- elementary step Ir(acac)(CO)<sub>2</sub>(ads) → Ir(acac)(CO)(ads) + CO(ads) on C<sub>2</sub>H<sub>5</sub>-precovered Ir(111) (5.0 C<sub>2</sub>H<sub>5</sub>/nm²), 1.61 nm² cell, acac: acetylacetonate: harmonic transition-state theory on optB88-vdW//rev-vdW-DF2 (remark: the same calculation in rev-vdW-DF2 missed its lab check on clean surfaces' barriers; may be too fast, as any rise to the separated fragments isn't counted) log₁₀ of the forward rate constant k<sub>f</sub> (s⁻¹) at 200 °C 11.0, log₁₀ of the forward rate constant k<sub>f</sub> (s⁻¹) at 300 °C 11.3, log₁₀ of the forward rate constant k<sub>f</sub> (s⁻¹) at 400 °C 11.6, log10 of the reactive sticking probability at 300 °C, assuming no blocking by the layer 0.0
- amorphous Ga-Zn oxide (Ga:Zn = 2:1), Zn atom (neighbours O at 1.87, 1.92, 1.94 and 2.46 Å; nearest metal Ga at 2.82 Å; 2.81 Å from the defect) at interstitial H (charge +1; as a hydroxyl; nearest metals Ga at 2.3 Å, Ga at 2.5 Å, Ga at 2.5 Å, Ga at 2.7 Å and Zn at 2.8 Å): r2SCAN ΔSCF (remark: not checked against measurements; a learned potential made the glass; includes a lasting rearrangement of the glass; without the cell's charged background, about 0.2 eV higher per unit of positive charge) ΔBE(Zn 2p) relative to the Zn mean in the defect-free film 0.65 eV
- elementary step cyclo[CH(CH<sub>2</sub>CH<sub>3</sub>)CH<sub>2</sub>CH<sub>2</sub>CH<sub>2</sub>CH<sub>2</sub>]* → cyclo[C(CH<sub>2</sub>CH<sub>3</sub>)CH<sub>2</sub>CH<sub>2</sub>CH<sub>2</sub>CH<sub>2</sub>]* + H* on the Rh(100) surface: optB88-vdW//rev-vdW-DF2 (remark: the same calculation in rev-vdW-DF2 missed its lab check) activation energy from the adsorbed reactant 0.77 eV, TS energy vs. gas-phase reactant -0.24 eV
- (100)-oriented Si slab with a 2×1 reconstruction and every dimer atom singly terminated by F, recoil ejection of SiF from the surface, kick 50° from the outward normal at a random open azimuth to the group SiF as a whole, which has 3 Si-Si bonds to the surface and whose Si lies 1.51 Å below the highest atom, 1.18 nm² cell at 0 K, one trajectory after a recoil of 7.925 eV, the departing fragment being the kicked atoms with any ligands that hung on them, less any that have broken away: r2SCAN molecular dynamics (remark: may be off, as the trajectory didn't conserve energy well) magnetic moment within the departing fragment's atomic spheres at 15.67 fs 0.00 μ_B, magnetic moment within the departing fragment's atomic spheres at 31.3 fs 0.00 μ_B, magnetic moment within the departing fragment's atomic spheres at 60.36 fs 0.00 μ_B, magnetic moment within the departing fragment's atomic spheres at 96.18 fs 0.00 μ_B, magnetic moment within the departing fragment's atomic spheres at 148.48 fs 0.00 μ_B, magnetic moment within the departing fragment's atomic spheres at 194.25 fs 0.00 μ_B
- B4 OZn, C-for-O substitution, total spin moment of 1 μB in the +3 charge state and 0 μB in the +2 charge state, with a metastable structure in the +3 charge state: DFT-HSE06 (remark: one charge is never the lowest (negative U); such energies were too low in their lab check) vertical transition energy for radiative electron capture, initial charge state +3 0.57 eV, vertical photoionisation energy for electron release from charge state +2 2.54 eV, vertical absorption energy for exciting a valence band electron to the defect at charge +3 1.97 eV
- gaseous GeHI3: ωB97X-D3(BJ) electric dipole moment 0.67 D
- O vacancy near the interfaces of ZrO<sub>2</sub> over SiO<sub>2</sub> on Si(001), within amorphous SiO<sub>2</sub>, 0.4 Å from interface 3 (second SiO<sub>2</sub>/ZrO<sub>2</sub> boundary), site bound to 1 Si + 2 Zr: DFT-HSE06 (remark: one site in one model; one charge is only metastable; not converged with the cell's size; this method missed its lab check; includes rebonding) configuration-coordinate difference ΔQ between the +1 and 0 charge states 12.9 amu^½ Å
- CTa (space group Fm-3m), vacancy-mediated Os diffusion, substitutional on the Ta site, paired with V_Ta: DFT-r2SCAN q<sub>Bader</sub>(Os) at the transition state 0.55 e, Os magnetic moment at the saddle point 0 μ_B, defect relaxation volume in the saddle-point configuration 5.1 Å^3, d<sub>min</sub>(Os-C) at the TS 2.01 Å
- amorphous ternary oxide containing indium and gallium in a mole ratio of 3 to 1, In atom (neighbours O at 2.12, 2.19, 2.21, 2.22 and 2.41 Å; H at 1.85 Å; nearest metal In at 3.03 Å; 1.85 Å from the defect) at an O vacancy holding one H (charge -1; as H on metal; the missing O was bonded to 3 In and 1 Ga; nearest metals In at 2.1 Å, In at 2.2 Å, Ga at 2.5 Å, In at 2.7 Å and In at 3.6 Å): LAK ΔSCF on r2SCAN geometries (remark: not checked against measurements; a learned potential made the glass; it may ionize in a larger cell; metals trap two of the electrons, and in HSE06 such forms are almost never as stable as charge +1; without the cell's charged background, about 0.2 eV higher per unit of positive charge) ΔBE(In 3d) relative to the In mean in the defect-free film 0.26 eV
- Ge dangling bond back-bonded to three Ge atoms near the Al<sub>2</sub>O<sub>3</sub>/Ge(001) interface, 0.7 Å into the Ge from interface 1, the upper (001) face of Ge against Al2O3, total charge 0, reaction: Ge-H + H2O → Ge-OH + H2: r2SCAN+rVV10 (remark: one path at one site in one model; an end point may not be fully relaxed; not checked against measurements) final-state energy relative to the isolated neutral passivated site and gas-phase H<sub>2</sub>O 0.17 eV
- m-O<sub>2</sub>Zr, complex of a Cl-for-O substitution and F at an interstitial site, charge -1, spin 1/2, on the O site with 3 Zr at a mean 2.09 Å, about C1 symmetry, nucleus: Zr with 7 O at 2.06 to 2.28 Å, 3.16 Å from the atom with the most spin: DD-PBE0 on HSE06 geometries (remark: hardly checked against measurements for such a metal; the orbital term is left out, and may be large; the isotropic part lacks core polarization) ⁹¹Zr dipolar hyperfine term T (A∥ = a<sub>iso</sub> + 2T) -5.23 MHz
- Al<sub>8</sub>As<sub>7</sub>Sb (space group F-43m), C at an interstitial site, ordered phase of the alloy: DD-RSH-CAM (remark: a lower state may be missing; a charge may not be stable; this method missed its lab check) trap level E<sub>t</sub> − E<sub>v</sub> (0/-1) 1.43 eV, trap depth E<sub>c</sub> − E<sub>t</sub> (0/-1) 0.36 eV